DFT results

Task: estimate the HSEsol result for a free-standing 2D crystal of Ge2 O3.
Answer: ionization potential 6.6 eV

Q: What does HSE03 give for a neutral Zr vacancy in ZrTiN (C2/m) (36-atom cell)?
A: The density of states within about 0.4 eV of the Fermi level is 0.547 states/eV per atom.

Task: estimate the BEEF-vdW result for a (100)-oriented surface of tetragonal potassium sodium niobium oxide (K2NaNbO4) (I-4) (8.6 Å thin film) (remark: doubtful: it includes the strain energy of another functional's geometry).
Answer: surface energy 0.5 J/m²

Task: estimate the WC result for orthorhombic intermetallic TaMn2Co3 (Cmmm).
Answer: net moment 1.6 μB per atom

Q: What does GGA-PBEsol give for a (010)-oriented surface of orthorhombic Ge1 Mo1 Si3 W1 (Cmcm) (11.9 Å thin film)?
A: The work function is 4.5 eV.

Task: estimate the r²SCAN result for a neutral Mg-on-Al antisite in MgLuAlO4 (R3m) (28-atom cell, from the pure elements).
Answer: defect formation energy 3.1 eV

Task: estimate the BEEF-vdW result for a neutral B interstitial in Ca2Ir3PdGe4 (P-4m2) (30-atom cell).
Answer: density of states within about 0.4 eV of the Fermi level 0.481 states/eV per atom

Task: estimate the HSE06+D3(BJ) result for a neutral Pt vacancy (site 2 of 2) in Ti2Pt2S3Se5 (Pm) (24-atom cell).
Answer: density of states within about 0.4 eV of the Fermi level 0.200 states/eV per atom

Task: estimate the TM result for the (0001) surface of RhZn2Ga (P63/mmc) (15.8 Å film) (remark: doubtful: it includes the strain energy of another functional's geometry).
Answer: surface energy 1.4 J/m²

Q: What does r2SCAN+D3(BJ) give for a sheet of BiSbSe2Te (R3m) (1 layer)?
A: The cleavage energy is 0.3 J/m².

Q: What does PET-OMat-S (machine-learned potential) give for a neutral vacancy on the As sublattice (site 1 of 4) in monoclinic Al1 As4 Ga6 P3 (Cm) (42-atom supercell, elemental reference states)?
A: The defect formation energy is 2.8 eV.

Q: What does HSE give for the (010) surface of YPdGa2 (Cmcm) (5.0 Å film) (remark: doubtful: it includes the strain energy of another functional's geometry)?
A: The surface energy is 1.3 J/m².

Q: What does GGA-PBEsol give for K at the W position (5-fold site) in triclinic La2W2O9 (on 1 of 4 sublattice sites)?
A: The substitution energy is 12.8 eV.

Task: estimate the GGA-PBEsol result for CaMgZn2Al2 (P-3m1).
Answer: density of states within about 0.4 eV of the Fermi level 0.395 states/eV per atom

Q: What does r²SCAN give for a (100)-oriented surface of tetragonal strontium copper manganese germanide (SrCuMnGe2) (I-4m2) (8.4 Å thin film)?
A: The net moment is 0.8 μB per atom.

Task: estimate the GGA-PBEsol result for orthorhombic intermetallic SrPd2Bi (Pmmn).
Answer: volume 24 Å³ per atom

Q: What does PET-OMAD-S (machine-learned potential) give for tetragonal intermetallic NbW2Mo4 (I4mm)?
A: The volume is 16 Å³ per atom.

Task: estimate the HSE result for a free-standing 2D crystal of monoclinic niobium chromium selenide (NbCr2Se6) (C2/m) (1L) (remark: doubtful: it includes the strain energy of another functional's geometry).
Answer: energy of formation -0.7 eV per atom

Task: estimate the GAM result for the (10-10) surface of UAu2 (P6/mmm) (16.6 Å film) (remark: not the ground state).
Answer: density of states within about 0.2 eV of the Fermi level 2.028 states/eV per atom, spin polarisation near the Fermi level 70.20 % and largest spin moment on one atom 3.247 μB

Q: What does r²SCAN give for monoclinic strontium mercury tin germanide (Sr6Hg4SnGe3) (C2)?
A: The computed band gap is 0.0 eV.

Q: What does optB86b-vdW give for tetragonal intermetallic MgTi2Rh3 (P4/mmm)?
A: The density of states within about 0.4 eV of the Fermi level is 0.808 states/eV per atom.

Q: What does r²SCAN give for a neutral Cu antisite on the Au site (next to 2 Cu and 6 Sn) in trigonal intermetallic Au2CuSn3 (P312) (calculated in a cell of 36 atoms)?
A: The density of states within about 0.4 eV of the Fermi level is 0.358 states/eV per atom.

Q: What does SOGGA give for a (110)-oriented surface of tetragonal intermetallic Ru3RhAl4 (P4/mmm) (6.3 Å thin film)?
A: The density of states within about 0.2 eV of the Fermi level is 0.872 states/eV per atom.

Task: estimate the HSE12 result for a sheet of Hf2ZrSnS8 (C2/m) (1 layer).
Answer: electron affinity 5.3 eV